Calculated properties

According to DFT-HSE06, a Pd interstitial in ordered Hf$_{0.5}$Zr$_{0.5}$O$_2$ (Cmmm, No. 65) (with the pure elements as reservoirs) (remark: a lower state may be missing; a hybrid suits this metal reservoir poorly; not checked against measurements) has a defect formation energy ΔH$_D$,q (q = 0, E$_F$ = E$_V$) of 3.62 eV and a defect formation energy ΔH$_D$,q (q = -2, E$_F$ = E$_V$) of 13.08 eV. At the r2SCAN+rVV10 with HSE06 band edges + a hydrogenic model with r2SCAN's band mass level, a Mg substitutional on Sb in BiSbTe$_3$ (P2/m, No. 10) (an ordered alloy, in the growth that favours it most, with chemical potentials relative to the elements of -1.96 eV for Mg and -0.19 eV for Sb) (remark: an unsure finite-size correction; not checked against measurements) shows a defect formation energy ΔH$_D$,q (q = 0, E$_F$ = E$_V$) of 0.41 eV. According to r2SCAN+rVV10 with HSE06 band edges, Re on Hf's site in 1T-HfS2 (P-3m1) (with chemical potentials relative to the elements of 0 eV for Re and 0 eV for Hf) (remark: not checked against measurements) has a defect formation energy ΔH$_D$,q (q = +2, E$_F$ = E$_V$) of 4.61 eV, a defect formation energy ΔH$_D$,q (q = +1, E$_F$ = E$_V$) of 4.69 eV, a defect formation energy ΔH$_D$,q (q = 0, E$_F$ = E$_V$) of 4.87 eV, a defect formation energy ΔH$_D$,q (q = -1, E$_F$ = E$_V$) of 6.36 eV, a defect formation energy ΔH$_D$,q (q = -2, E$_F$ = E$_V$) of 8.03 eV and a formation energy for E$_F$ in the middle of the band gap of 4.87 eV. According to r2SCAN+rVV10 with HSE06 band edges, a Ca substitutional on Sb in antimonselite (Sb$_2$Se$_3$) (on the 4c site with 6 Se neighbours at a mean 2.95 Å, in the growth that favours it most, with chemical potentials relative to the elements of -4.64 eV for Ca and -0.71 eV for Sb) (remark: not checked against measurements) has a defect formation energy ΔH$_D$,q (q = +1, E$_F$ = E$_V$) of 0.30 eV, a defect formation energy ΔH$_D$,q (q = 0, E$_F$ = E$_V$) of 0.93 eV, a defect formation energy ΔH$_D$,q (q = -1, E$_F$ = E$_V$) of 0.93 eV and a formation energy for E$_F$ in the middle of the band gap of 0.23 eV. According to r2SCAN with HSE06 band edges, a Sr substitutional on Sc in C-type Sc$_2$O$_3$ (on the 8a site with 6 O neighbours at a mean 2.12 Å, in the growth that favours it most, with chemical potentials relative to the elements of -5.11 eV for Sr and -8.01 eV for Sc) (remark: not checked against measurements) has a defect formation energy ΔH$_D$,q (q = +1, E$_F$ = E$_V$) of 2.09 eV. According to r2SCAN+rVV10 with HSE06 band edges, a Pt interstitial in wurtzite CdSe (in the growth that favours it most, with chemical potentials relative to the elements of -0.08 eV for Pt) (remark: a lower state may be missing; the defect may not keep this charge in a larger cell; an unsure finite-size correction; not checked against measurements) has a defect formation energy ΔH$_D$,q (q = +3, E$_F$ = E$_V$) of 1.35 eV. According to r2SCAN with HSE06 band edges, a Ce substitutional on Ga in corundum-type Ga$_2$O$_3$ (in the growth that favours it most, with chemical potentials relative to the elements of -4.51 eV for Ce and -0.17 eV for Ga) (remark: not checked against measurements) has a defect formation energy ΔH$_D$,q (q = +1, E$_F$ = E$_V$) of -1.09 eV and a formation energy for E$_F$ in the middle of the band gap of 1.23 eV. According to r2SCAN with HSE06 band edges, a Ca substitutional on Ti in rutile (TiO$_2$) (in the growth that favours it most, with chemical potentials relative to the elements of -6.27 eV for Ca and -7.76 eV for Ti) (remark: not checked against measurements) has a defect formation energy ΔH$_D$,q (q = 0, E$_F$ = E$_V$) of 4.20 eV. At the DFT-HSE06 level, Sn on Sb's site in Al2SbAs (P-4m2) (an ordered alloy, with the pure elements as reservoirs) (remark: not converged with the cell's size; not checked against measurements) shows a defect formation energy ΔH$_D$,q (q = +1, E$_F$ = E$_V$) of 1.57 eV. At the r2SCAN with HSE06 band edges level, a Ba substitutional on Zn in ordered Mg$_{0.125}$Zn$_{0.875}$Se (F$\bar{4}$3m, No. 216) (an ordered alloy, on the 4b site with 4 Se neighbours at a mean 2.47 Å, in the growth that favours it most, with chemical potentials relative to the elements of -3.07 eV for Ba and 0 eV for Zn) (remark: not converged with the cell's size; not checked against measurements) shows a defect formation energy ΔH$_D$,q (q = +2, E$_F$ = E$_V$) of 2.33 eV, a defect formation energy ΔH$_D$,q (q = +1, E$_F$ = E$_V$) of 1.84 eV, a defect formation energy ΔH$_D$,q (q = 0, E$_F$ = E$_V$) of 2.12 eV and a formation energy for E$_F$ in the middle of the band gap of 2.12 eV. According to r2SCAN+rVV10 with HSE06 band edges, B on Mo's site in 2H-MoS2 (P63/mmc) (in the growth that favours it most, with chemical potentials relative to the elements of -0.75 eV for B and -2.38 eV for Mo) (remark: not checked against measurements) has a defect formation energy ΔH$_D$,q (q = 0, E$_F$ = E$_V$) of 3.74 eV. At the r2SCAN+rVV10 with HSE06 band edges level, Li on Zn's site in MgZnSe2 (P-4m2) (an ordered alloy, in the growth that favours it most, with chemical potentials relative to the elements of -2.1 eV for Li and -1.59 eV for Zn) (remark: not checked against measurements) shows a defect formation energy ΔH$_D$,q (q = +1, E$_F$ = E$_V$) of 1.16 eV, a defect formation energy ΔH$_D$,q (q = -1, E$_F$ = E$_V$) of 1.63 eV and a formation energy for E$_F$ in the middle of the band gap of 0.16 eV. At the r2SCAN with HSE06 band edges + a hydrogenic model with r2SCAN's band mass level, an Er substitutional on Mg in ordered Mg$_{0.25}$Zn$_{0.75}$Se (P$\bar{4}$3m, No. 215) (an ordered alloy, in the growth that favours it most, with chemical potentials relative to the elements of -2.82 eV for Er and -1.24 eV for Mg) (remark: the guest's 4f shell is frozen; not checked against measurements) shows a defect formation energy ΔH$_D$,q (q = 0, E$_F$ = E$_V$) of 2.05 eV. At the r2SCAN with HSE06 band edges level, an Ar interstitial in ordered Ga$_{0.25}$Al$_{0.75}$P (P$\bar{4}$3m, No. 215) (an ordered alloy, in the growth that favours it most, with chemical potentials relative to the elements of 0 eV for Ar) (remark: a lower state may be missing; not checked against measurements) shows a defect formation energy ΔH$_D$,q (q = +2, E$_F$ = E$_V$) of 4.06 eV, a defect formation energy ΔH$_D$,q (q = +1, E$_F$ = E$_V$) of 5.04 eV, a defect formation energy ΔH$_D$,q (q = 0, E$_F$ = E$_V$) of 5.59 eV and a formation energy for E$_F$ in the middle of the band gap of 5.59 eV. At the r2SCAN with HSE06 band edges level, a B substitutional on La in hexagonal La$_2$O$_3$ (in the growth that favours it most, with chemical potentials relative to the elements of -0.4 eV for B and -1.98 eV for La) (remark: an unsure finite-size correction; not checked against measurements) shows a defect formation energy ΔH$_D$,q (q = -4, E$_F$ = E$_V$) of 21.83 eV. At the r2SCAN+rVV10 with HSE06 band edges + a hydrogenic model with r2SCAN's band mass level, an I substitutional on Te in rhombohedral Bi$_2$Te$_3$ (R$\bar{3}$m, No. 166) (on the 3a site with 6 Bi neighbours at a mean 3.27 Å, in the growth that favours it most, with chemical potentials relative to the elements of -1.06 eV for I and -0.45 eV for Te) (remark: not checked against measurements) shows a defect formation energy ΔH$_D$,q (q = 0, E$_F$ = E$_V$) of 0.85 eV. According to r2SCAN with HSE06 band edges, a Ru interstitial in ordered ZnSe$_{0.25}$S$_{0.75}$ (P$\bar{4}$3m, No. 215) (an ordered alloy, in the growth that favours it most, with chemical potentials relative to the elements of 0 eV for Ru) (remark: a lower state may be missing; the defect may not keep this charge in a larger cell; not checked against measurements) has a defect formation energy ΔH$_D$,q (q = -2, E$_F$ = E$_V$) of 9.84 eV. According to r2SCAN with HSE06 band edges, interstitial Mg in Ga3AlP4 (P-43m) (an ordered alloy, in the growth that favours it most, with chemical potentials relative to the elements of -0.67 eV for Mg) (remark: a lower state may be missing; not checked against measurements) has a defect formation energy ΔH$_D$,q (q = +2, E$_F$ = E$_V$) of -0.02 eV, a defect formation energy ΔH$_D$,q (q = +1, E$_F$ = E$_V$) of 2.22 eV, a defect formation energy ΔH$_D$,q (q = 0, E$_F$ = E$_V$) of 3.55 eV and a formation energy for E$_F$ in the middle of the band gap of 2.27 eV. At the r2SCAN with HSE06 band edges level, Ba on Ga's site in zinc-blende GaP (F-43m) (with chemical potentials relative to the elements of 0 eV for Ba and 0 eV for Ga) (remark: not converged with the cell's size; not checked against measurements) shows a defect formation energy ΔH$_D$,q (q = +1, E$_F$ = E$_V$) of 1.89 eV, a defect formation energy ΔH$_D$,q (q = 0, E$_F$ = E$_V$) of 2.33 eV, a defect formation energy ΔH$_D$,q (q = -1, E$_F$ = E$_V$) of 3.45 eV and a formation energy for E$_F$ in the middle of the band gap of 2.32 eV. At the r2SCAN with HSE06 band edges level, Ga on Si's site in ZrSiO4 (I41/amd) (in the growth that favours it most, with chemical potentials relative to the elements of -3.57 eV for Ga and -7.11 eV for Si) (remark: not checked against measurements) shows a defect formation energy ΔH$_D$,q (q = +1, E$_F$ = E$_V$) of 3.09 eV, a defect formation energy ΔH$_D$,q (q = -1, E$_F$ = E$_V$) of 3.65 eV and a formation energy for E$_F$ in the middle of the band gap of 0.43 eV. According to r2SCAN with HSE06 band edges, a Fe substitutional on Nb in B-Nb$_2$O$_5$ (C2/c, No. 15) (in the growth that favours it most, with chemical potentials relative to the elements of -2.62 eV for Fe and -7.36 eV for Nb) (remark: not checked against measurements) has a defect formation energy ΔH$_D$,q (q = +6, E$_F$ = E$_V$) of -4.11 eV, a defect formation energy ΔH$_D$,q (q = +4, E$_F$ = E$_V$) of -1.82 eV, a defect formation energy ΔH$_D$,q (q = +3, E$_F$ = E$_V$) of -1.14 eV, a defect formation energy ΔH$_D$,q (q = +1, E$_F$ = E$_V$) of 1.50 eV, a defect formation energy ΔH$_D$,q (q = 0, E$_F$ = E$_V$) of 2.51 eV and a defect formation energy ΔH$_D$,q (q = -1, E$_F$ = E$_V$) of 4.29 eV. According to r2SCAN with HSE06 band edges, a Bi substitutional on Al in ordered Sc$_{0.125}$Al$_{0.875}$N (Cm, No. 8) (an ordered alloy, on the 2a site with 4 N neighbours at a mean 1.91 Å, in the growth that favours it most, with chemical potentials relative to the elements of 0 eV for Bi and -2.23 eV for Al) (remark: the host itself is unstable; the chemical potentials are unsure; an unsure finite-size correction; not checked against measurements) has a defect formation energy ΔH$_D$,q (q = -4, E$_F$ = E$_V$) of 24.68 eV. At the r2SCAN with HSE06 band edges level, a Mn substitutional on Al in Al$_3$YN$_4$ (Cm, No. 8) (an ordered alloy, on the 2a site with 4 N neighbours at a mean 1.95 Å, in the growth that favours it most, with chemical potentials relative to the elements of -0.43 eV for Mn and -2.23 eV for Al) (remark: the host itself is unstable; the chemical potentials are unsure; not checked against measurements) shows a defect formation energy ΔH$_D$,q (q = +3, E$_F$ = E$_V$) of -2.46 eV, a defect formation energy ΔH$_D$,q (q = +2, E$_F$ = E$_V$) of -1.56 eV, a defect formation energy ΔH$_D$,q (q = +1, E$_F$ = E$_V$) of -0.80 eV, a defect formation energy ΔH$_D$,q (q = 0, E$_F$ = E$_V$) of 0.52 eV, a defect formation energy ΔH$_D$,q (q = -1, E$_F$ = E$_V$) of 2.60 eV and a defect formation energy ΔH$_D$,q (q = -2, E$_F$ = E$_V$) of 7.08 eV. According to DFT-HSE06, a Sn substitutional on Pb in orthorhombic ZrPbO$_3$ (on the 4g site with 4 O neighbours at a mean 2.50 Å, with the pure elements as reservoirs) (remark: not checked against measurements) has a defect formation energy ΔH$_D$,q (q = -4, E$_F$ = E$_V$) of 14.69 eV.